Computed values

We ran optB88-vdW//rev-vdW-DF2 on the surface reaction CHCHO_ads → C$_2$H$_2$_ads + O_ads on single-crystal Rh(100) (remark: not checked against measurements) and found that its reaction energy (each species adsorbed separately) is -0.32 eV.
When the reaction MoO2(acac)2* → MoO(acac)2* + O* on Mo(321) (acac: acetylacetonate) is calculated with r2SCAN+rVV10//rev-vdW-DF2 (remark: this method puts whole depositions too far uphill), the reaction energy (each species adsorbed separately) is -1.65 eV.
We ran rev-vdW-DF2 on the reaction AlH(dmap)* → AlH* + dmap* on Al-terminated NiAl(100) (dmap: 1-dimethylamino-2-propoxide) (remark: this method puts whole depositions too far uphill) and found that its reaction energy (each species adsorbed separately) is -0.09 eV.
When the reaction CO* → C* + O* on Ru/Si-terminated CsCl-type RuSi(110) precovered with 14.4 Si per nm² (0.97 nm² cell) is calculated with r2SCAN+rVV10//rev-vdW-DF2 (remark: not checked against measurements; an adsorbed state may be short-lived; the surface itself rearranges), the reaction energy (each species adsorbed separately) is -2.29 eV.
When the reaction Si-C + H2S → Si-SH + H-C of one molecule with one Si-C bond in a-SiOCN (11 at.% H, Si$_{40}$O$_{40}$N$_{18}$C$_{10}$H$_{14}$ supercell) (at one 2.03 Å bond picked for a low transition state, with the attacked Si bonded to 1 O, 1 N and 2 C, and the leaving C to 4 Si at angles of 99°, 115° and 116° to the bond) is calculated with r2SCAN+rVV10 (remark: this method missed its lab check on reaction energies; the glass is a bond-switching model), the reaction energy (from the free gas and the empty glass, negative if favourable) is 0.28 eV.
When the etch step (*Si)Si(OH)3 + H2O(g) → *SiH + Si(OH)4(g) (H2O breaking the last Si-Si back bond; once the site has reacted with 2 H2O) on Si(110), with one H on each top Si atom (1.25 nm² cell) is calculated with RPBE//r2SCAN+rVV10 (remark: not checked against measurements; may include the relief of strain in an etched pit), the reaction energy (from the separated reactants to the separated products) is -3.36 eV, the reaction energy (from the separated reactants to the adsorbed products, before desorption) is -3.14 eV and the desorption energy of the gaseous product is -0.22 eV.
We ran RPBE//rev-vdW-DF2 on the reaction SiH2I2* → SiH2I* + I* on Si-terminated PtSi(011) (axes b < a < c) precovered with 6.3 I per nm² (1.58 nm² cell) (remark: not checked against measurements; the surface itself rearranges) and found that its reaction energy (each species adsorbed separately) is 2.29 eV.
When the surface step NH$_3$* + O* ⟶ NH$_2$* + OH* on Mo$_5$Si$_3$(110) terminated by Si is calculated with RPBE//rev-vdW-DF2 (remark: not checked against measurements), the reaction energy (each species adsorbed separately) is -0.16 eV.
We ran rev-vdW-DF2 on the surface reaction CCHCHCHCC_ads → CCCHCHCC_ads + H_ads on single-crystal Ir(100) (remark: not checked against measurements) and found that its reaction energy (each species adsorbed separately) is -0.34 eV.
We ran r2SCAN+rVV10//rev-vdW-DF2 on the reaction RhCl(CO)* → RhCl* + CO* on Si-terminated MnP-type RhSi(011) (axes b < a < c) precovered with 3.8 Cl per nm² (1.58 nm² cell) (remark: this method puts whole depositions too far uphill) and found that its reaction energy (each species adsorbed separately) is 0.30 eV.
We ran ωB97M-V//r2SCAN+rVV10 with a CCSD(T) cluster correction on the reaction H(g) + Cl* → HCl(g) (abstraction by a radical) at a surface C atom on otherwise H-covered diamond(110) (a neighbouring C bears H, 1.07 nm² cell) (remark: not checked against measurements) and found that its reaction energy (from the separated reactants to the separated products) is -1.32 eV, its reaction energy (from the separated reactants to the adsorbed products, before desorption) is -1.54 eV and its desorption energy of the gaseous product is 0.22 eV.
When the etch step (*Ge)SiH3 + *Ge-H → *Ge + *Ge + SiH4(g) (SiH4 leaving, with a neighbour's H; once the site has reacted with 2 H2) on Si0.5Ge0.5(100)-(2×1), with one H on each dimer atom (at the Si that starts bonded to H at 1.48, H at 1.48, H at 1.49 and Ge at 2.39 Å, whose 2.39 Å bond breaks, 1.22 nm² cell) is calculated with HSE06-D3(BJ)//r2SCAN+rVV10 (remark: r2SCAN+rVV10 missed its lab check on desorption; may include the relief of strain in an etched pit; one random arrangement of the alloy), the reaction energy (to the separated products) is 1.30 eV and the desorption energy of the gaseous product is 0.37 eV.
We ran r2SCAN+rVV10 on the reaction Hf-N + H2 → Hf-H + H-N of one molecule with one Hf-N bond in Hf$_2$Si$_2$O$_5$N$_2$ in the amorphous state (mean over 3 typical bonds) (remark: this method missed its lab check on reaction energies; a learned potential made the glass; the search is unsure in glasses with a metal; at some sites the attacked bond doesn't fully break; the product is barely a minimum; at some sites the search may have missed a lower form; at some sites it includes a lasting rearrangement of the glass) and found that its reaction energy (from the free gas and the empty glass, negative if favourable) is 1.69 eV.
When the ligand transfer F* + SiCl2(CH3)2 → Cl* + SiFCl(CH3)2, which hands Cl to the added Ga atom (originally bonded to 6 F) on GaF3(01-12) with one added GaF3 unit (2.01 nm² cell) is calculated with ωB97M-V//r2SCAN+rVV10 (remark: not checked against measurements; the product has a lower form), the reaction energy (from the most strongly bound state found to the separated products) is 1.32 eV.
We ran r2SCAN+rVV10 on the reaction SiH3* → SiH2* + H* (further dissociation; following SiH3(NiPr2) → SiH3* + NiPr2*; the grafted Si is bonded to one N of the surface) on bare β-Si3N4(0001) (1.50 nm² cell) (remark: not checked against measurements) and found that its reaction energy is 0.39 eV and its reaction energy (to the product, at the best site found) is -1.01 eV.
We ran r2SCAN+rVV10 on the reaction SiH2Cl* → SiHCl* + H* (decomposition of an adsorbed fragment; the group's H moves to a surface Ge atom that is bonded to its site, and its Si atom bonds to a surface Ge atom that is bonded to its site) at neighbouring atoms of two dimers in one row (Ge-SiH2Cl and Ge-Cl) on otherwise adsorbate-free Ge(001)-(2×1) (2.56 nm² cell) (remark: not checked against measurements; a state with two lone dangling bonds may have a lower, spin-polarized form; the reference surface relaxed to a lower form) and found that its reaction energy is 0.23 eV.
We ran HSE06-D3(BJ)//r2SCAN+rVV10 on the reaction Cl* + H* → HCl(g) (recombinative desorption) at neighbouring atoms of two dimers in one row (Si-Cl and Ge-H) on otherwise H-terminated Si$_{0.75}$Ge$_{0.25}$(001)-(2×1), coherently strained to Si (−1.0% strain) (2.36 nm² cell) (remark: not checked against measurements; one random arrangement of the alloy) and found that its reaction energy (to the separated products) is 2.92 eV, its reaction energy (to the adsorbed products, before desorption) is 2.67 eV and its desorption energy of the gaseous product is 0.25 eV.
When the reaction Hf(CpH)(NH2)Cl2* → Hf(CpH)(NH2)Cl* + Cl* on Hf/N-terminated HfN(100) is calculated with optB88-vdW//rev-vdW-DF2 (remark: this method puts whole depositions too far uphill), the reaction energy (each species adsorbed separately) is 0.06 eV.
When the reaction Mo(N(CH3)2)4* + H* → Mo(N(CH3)2)3* + HN(CH3)2* on Mo/Si-terminated tetragonal MoSi2(110) is calculated with optB88-vdW//rev-vdW-DF2 (remark: this method puts whole depositions too far uphill), the reaction energy (each species adsorbed separately) is -0.92 eV.
We ran optB88-vdW//rev-vdW-DF2 on adsorbed CH$_3$OH → adsorbed CH$_3$O + adsorbed H on η2-CuAl(001) with Al/Cu termination, lattice axes labelled so that b < c < a (remark: not checked against measurements) and found that its reaction energy (each species adsorbed separately) is -0.97 eV.
We ran HSE06-D3(BJ)//r2SCAN+rVV10 on the ligand transfer O* + MoF6 → O-MoF5* + F*, which hands F to a top In atom (originally bonded to 5 O) on clean bixbyite In$_2$O$_3$(111) (1.78 nm² cell) (remark: not checked against measurements; the ligand ends on another atom) and found that its reaction energy (from the separated reactants to the product) is -2.10 eV.
When the reaction Pt(CH3)3(Cp)* + O* → Pt(CH2)(CH3)2(Cp)* + OH* on Pt(111) is calculated with rev-vdW-DF2 (remark: this method puts whole depositions too far uphill; an adsorbate's ring lies on the surface, and has nearly left its metal), the reaction energy (each species adsorbed separately) is -1.60 eV.
When the reaction OH* + H* → H2O(g) (recombinative desorption) at two neighbouring top atoms (In-OH and In-H) on H/InN(0001), with the reaction site excluded from the H coverage (H on three top atoms in four, 1.30 nm² cell) is calculated with RPBE//r2SCAN+rVV10 (remark: not checked against measurements; a structure isn't fully relaxed; its electronic state is in doubt; the surface rearranged as it relaxed), the reaction energy (to the adsorbed products, before desorption) is 0.18 eV and the desorption energy of the gaseous product is 0.49 eV.
We ran optB88-vdW//rev-vdW-DF2 on the reaction Ru(dmbd)(CO)3* → Ru(CO)3* + dmbd* on Al/Ru-terminated RuAl(110) (dmbd: 2,3-dimethylbutadiene) (remark: this method puts whole depositions too far uphill) and found that its reaction energy (each species adsorbed separately) is -1.19 eV.